First-principles data

Task: estimate the rVV10 result for NbTiMoS6 (P3m1).
Answer: density of states N(E) averaged over approximately E_F ± 0.2 eV 0.498 states/eV per atom

Task: estimate the HLE17 result for NaScAg2Cl6 (R3) (at 6 GPa) (remark: doubtful).
Answer: effective mass of electrons 4.89 m₀

Task: estimate the MACE-MPA-0 (machine-learned potential) result for UCo4Al (F-43m).
Answer: G_VRH 32.37 GPa, E_VRH 91.29 GPa, elastic stiffness constant C11 193.6 GPa, elastic stiffness constant C12 156.4 GPa, elastic stiffness constant C44 46.93 GPa and polycrystalline Poisson's ratio ν (Hill average) 0.410

Q: What does DFT (PBEsol) give for Ni6Cu5Al (Immm)?
A: The density of states N(E) averaged over approximately E_F ± 0.4 eV is 1.095 states/eV per atom.